Simulation summary

Crystal	Case	Method	Remark	Result
Zn-doped AlN in the planar-constrained layered hexagonal phase (12.5% cation substitution, compensating vacancies at 4.17% of N sites)	zero pressure, one Al42Zn6N46 SQS	r2SCAN+rVV10	-	Q_Bader(Al), mean 2.52 e; Q_Bader(Zn), mean 1.07 e; Q_Bader(N), mean -2.44 e
Al0.75Sc0.25N (wurtzite), B content 8.33% of cation sites	(0001) film, equibiaxial strain +2%, one SQS realization, cell contents Al32Sc12B4N48	r2SCAN+rVV10	-	Q_Bader(Al), mean 2.49 e; Q_Bader(B), mean 2.25 e; Q_Bader(Sc), mean 1.89 e; Q_Bader(N), mean -2.32 e
Be-doped rocksalt Al0.67Sc0.33N with 12.5% cation substitution and charge-compensating vacancies on 4.17% of the nitrogen sites	zero pressure, one Al26Sc16Be6N46 SQS	r2SCAN+rVV10	-	Q_Bader(Al), mean 2.51 e; Q_Bader(Sc), mean 1.89 e; Q_Bader(Be), mean 1.72 e; Q_Bader(N), mean -2.30 e
cubic rocksalt (B1) AlN with 25% lutetium substitution on the cation sublattice	zero pressure, one Al36Lu12N48 SQS	r2SCAN+rVV10	-	Q_Bader(Al), mean 2.52 e; Q_Bader(Lu), mean 1.94 e; Q_Bader(N), mean -2.37 e
polar Pca2₁ phase of HfO2 with 6.25 cat.% Al and 6.25 cat.% Nb	zero pressure, one Hf28Al2Nb2O64 SQS	r2SCAN+rVV10	-	Q_Bader(Al), mean 2.60 e; Q_Bader(Hf), mean 2.73 e; Q_Bader(Nb), mean 2.88 e; Q_Bader(O), mean -1.36 e
AlN (wurtzite), B content 4.17% of cation sites	(0001) film, equibiaxial strain +1%, one SQS realization, cell contents Al46B2N48	r2SCAN+rVV10	-	Q_Bader(Al), mean 2.50 e; Q_Bader(B), mean 2.18 e; Q_Bader(N), mean -2.48 e
non-polar orthorhombic (Pbcn) HfO2 with Al on 6.25% of the cation sites, compensating vacancies on 1.56% of the O sites and uncompensated vacancies on 1.56% of the O sites	zero pressure, one Hf30Al2O62 SQS	r2SCAN+rVV10	-	Q_Bader(Al), mean 2.60 e; Q_Bader(Hf), mean 2.69 e; Q_Bader(O), mean -1.39 e
magnesium and silicon co-doped AlN, hexagonal BN-like polymorph with planarity enforced, 4.17% and 4.17% of cation sites respectively	zero pressure, one Al44Mg2Si2N48 SQS	r2SCAN+rVV10	-	Q_Bader(Al), mean 2.53 e; Q_Bader(Mg), mean 1.71 e; Q_Bader(Si), mean 3.16 e; Q_Bader(N), mean -2.52 e
Ca/V co-substituted wurtzite AlN with cation-site fractions of 8.33% Ca and 4.17% V	zero pressure, one Al42Ca4V2N48 SQS	r2SCAN+rVV10	-	Q_Bader(Al), mean 2.49 e; Q_Bader(Ca), mean 1.43 e; Q_Bader(V), mean 1.99 e; Q_Bader(N), mean -2.39 e
B1-phase Al0.67Sc0.33N with Zn occupying 4.17% and Ti occupying 4.17% of cation sites	zero pressure, one Al28Sc16Ti2Zn2N48 SQS	r2SCAN+rVV10	-	Q_Bader(Al), mean 2.52 e; Q_Bader(Sc), mean 1.89 e; Q_Bader(Zn), mean 1.15 e; Q_Bader(Ti), mean 2.10 e; Q_Bader(N), mean -2.24 e
wurtzite Al0.67Sc0.33N doped with Ge (18.8% of cation sites), charge-compensated by cation vacancies (6.25% of cation sites)	zero pressure, one Al20Sc16Ge9N48 SQS	r2SCAN+rVV10	-	Q_Bader(Al), mean 2.49 e; Q_Bader(Sc), mean 1.89 e; Q_Bader(Ge), mean 2.06 e; Q_Bader(N), mean -2.05 e
Al0.75Sc0.25N (wurtzite), La content 8.33% of cation sites	(0001) film, equibiaxial strain +1%, one SQS realization, cell contents Al32Sc12La4N48	r2SCAN+rVV10	-	Q_Bader(Al), mean 2.49 e; Q_Bader(La), mean 1.80 e; Q_Bader(Sc), mean 1.89 e; Q_Bader(N), mean -2.28 e
wurtzite AlN with Zn on 8.33% of the cation sites and Si on 8.33% of the cation sites	(0001) film at -1% biaxial strain, one quasi-random Al40Zn4Si4N48 cell	r2SCAN+rVV10	-	Q_Bader(Al), mean 2.50 e; Q_Bader(Zn), mean 1.10 e; Q_Bader(Si), mean 3.15 e; Q_Bader(N), mean -2.44 e
monoclinic (P21/c) Hf0.5Zr0.5O2 with Al on 6.25% of the cation sites, Y on 6.25% of the cation sites and compensating vacancies on 3.12% of the O sites	stress-free, one quasi-random Hf14Zr14Al2Y2O62 cell	r2SCAN+rVV10	-	Q_Bader(Al), mean 2.59 e; Q_Bader(Hf), mean 2.71 e; Q_Bader(Zr), mean 2.67 e; Q_Bader(Y), mean 2.24 e; Q_Bader(O), mean -1.37 e
wurtzite AlN with Mg on 33.3% of the cation sites and Ta on 16.7% of the cation sites	stress-free, one quasi-random Al24Mg16Ta8N48 cell	r2SCAN+rVV10	-	Q_Bader(Al), mean 2.49 e; Q_Bader(Ta), mean 2.50 e; Q_Bader(Mg), mean 1.70 e; Q_Bader(N), mean -2.23 e
AlN (wurtzite), Y content 33.3% of cation sites	(0001) film, equibiaxial strain +3%, one SQS realization, cell contents Al32Y16N48	r2SCAN+rVV10	-	Q_Bader(Al), mean 2.47 e; Q_Bader(Y), mean 1.98 e; Q_Bader(N), mean -2.31 e
B3-type Al0.67Sc0.33N with Gd at 4.17% cation-site occupancy	zero pressure, one Al30Sc16Gd2N48 SQS	r2SCAN+rVV10	-	Q_Bader(Al), mean 2.48 e; Q_Bader(Sc), mean 1.86 e; Q_Bader(Gd), mean 1.84 e; Q_Bader(N), mean -2.25 e
tetragonal P42/nmc HfO2 with Al substituting 6.25% of the cation sites and charge-compensating vacancies on 1.56% of the O sites	lattice-matched to the polar phase's (001) plane under +1% biaxial strain, own minimum-energy orientation, cation disorder from a single Hf30Al2O63 SQS	r2SCAN+rVV10	the tetragonal cell is distorted, and is tetragonal only on average	Q_Bader(Al), mean 2.58 e; Q_Bader(Hf), mean 2.73 e; Q_Bader(O), mean -1.38 e
B1-phase AlN with Ca occupying 8.33% and Zr occupying 8.33% of cation sites	zero pressure, one Al40Ca4Zr4N48 SQS	r2SCAN+rVV10	-	Q_Bader(Al), mean 2.53 e; Q_Bader(Zr), mean 2.36 e; Q_Bader(Ca), mean 1.38 e; Q_Bader(N), mean -2.42 e
Mg/Hf co-substituted wurtzite Al0.67Sc0.33N with cation-site fractions of 2.08% Mg and 2.08% Hf	zero pressure, one Al30Sc16HfMgN48 SQS	r2SCAN+rVV10	-	Q_Bader(Al), mean 2.49 e; Q_Bader(Sc), mean 1.88 e; Q_Bader(Mg), mean 1.69 e; Q_Bader(Hf), mean 2.35 e; Q_Bader(N), mean -2.27 e
wurtzite AlN with B on 25% of the cation sites	stress-free, one quasi-random Al36B12N48 cell	r2SCAN+rVV10	-	Q_Bader(Al), mean 2.50 e; Q_Bader(B), mean 2.21 e; Q_Bader(N), mean -2.43 e
wurtzite Al0.75Sc0.25N with Be on 6.25% of the cation sites and compensating vacancies on 2.08% of the N sites	zero pressure, one Al33Sc12Be3N47 SQS	r2SCAN+rVV10	-	Q_Bader(Al), mean 2.49 e; Q_Bader(Sc), mean 1.89 e; Q_Bader(Be), mean 1.73 e; Q_Bader(N), mean -2.34 e
h-BN-like Al0.83Sc0.17N with 16.7% La substitution on the cation sublattice, layers constrained to be planar	zero pressure, one Al32Sc8La8N48 SQS	r2SCAN+rVV10	-	Q_Bader(Al), mean 2.49 e; Q_Bader(La), mean 1.79 e; Q_Bader(Sc), mean 1.88 e; Q_Bader(N), mean -2.27 e
Ca/Si co-substituted wurtzite Al0.75Sc0.25N with cation-site fractions of 4.17% Ca and 4.17% Si	zero pressure, one Al32Sc12Si2Ca2N48 SQS	r2SCAN+rVV10	-	Q_Bader(Al), mean 2.49 e; Q_Bader(Si), mean 3.14 e; Q_Bader(Sc), mean 1.88 e; Q_Bader(Ca), mean 1.43 e; Q_Bader(N), mean -2.32 e
Ca+Si co-substituted Al0.67Sc0.33N in the zinc blende structure (cation site fractions: Ca 4.17%, Si 4.17%)	zero pressure, one Al28Sc16Si2Ca2N48 SQS	r2SCAN+rVV10	-	Q_Bader(Al), mean 2.48 e; Q_Bader(Sc), mean 1.86 e; Q_Bader(Ca), mean 1.41 e; Q_Bader(Si), mean 3.12 e; Q_Bader(N), mean -2.26 e
wurtzite AlN doped with Si (6.25% of cation sites), charge-compensated by cation vacancies (2.08% of cation sites)	(0001) film, equibiaxial strain +3%, one SQS realization, cell contents Al44Si3N48	r2SCAN+rVV10	-	Q_Bader(Al), mean 2.50 e; Q_Bader(Si), mean 3.13 e; Q_Bader(N), mean -2.48 e
h-BN-like Al0.67Sc0.33N with 33.3% Ga substitution on the cation sublattice, layers constrained to be planar	zero pressure, one Sc16Al16Ga16N48 SQS	r2SCAN+rVV10	-	Q_Bader(Al), mean 2.51 e; Q_Bader(Ga), mean 1.68 e; Q_Bader(Sc), mean 1.89 e; Q_Bader(N), mean -2.02 e
B1-phase Al0.75Sc0.25N with Ca occupying 2.08% and Hf occupying 2.08% of cation sites	zero pressure, one Al34Sc12HfCaN48 SQS	r2SCAN+rVV10	-	Q_Bader(Al), mean 2.52 e; Q_Bader(Sc), mean 1.89 e; Q_Bader(Ca), mean 1.36 e; Q_Bader(Hf), mean 2.42 e; Q_Bader(N), mean -2.34 e
B1-phase AlN with Ca occupying 12.5% and Ti occupying 12.5% of cation sites	zero pressure, one Al36Ca6Ti6N48 SQS	r2SCAN+rVV10	-	Q_Bader(Al), mean 2.52 e; Q_Bader(Ti), mean 2.09 e; Q_Bader(Ca), mean 1.37 e; Q_Bader(N), mean -2.33 e
h-BN-like AlN with 16.7% La substitution on the cation sublattice, layers constrained to be planar	epitaxially strained to the (0001) plane of the wurtzite phase at 0% biaxial strain, single Al40La8N48 SQS	r2SCAN+rVV10	-	Q_Bader(Al), mean 2.48 e; Q_Bader(La), mean 1.81 e; Q_Bader(N), mean -2.37 e
Al0.75Sc0.25N (wurtzite), Ga content 8.33% of cation sites	(0001) film, equibiaxial strain +1%, one SQS realization, cell contents Al32Sc12Ga4N48	r2SCAN+rVV10	-	Q_Bader(Al), mean 2.49 e; Q_Bader(Ga), mean 1.64 e; Q_Bader(Sc), mean 1.89 e; Q_Bader(N), mean -2.27 e
AlN:Be,O (rock salt, Be cation fraction 2.08%, O anion fraction 2.08%)	zero pressure, one Al47BeN47O SQS	r2SCAN+rVV10	-	Q_Bader(Al), mean 2.55 e; Q_Bader(Be), mean 1.75 e; Q_Bader(N), mean -2.55 e; Q_Bader(O), mean -1.79 e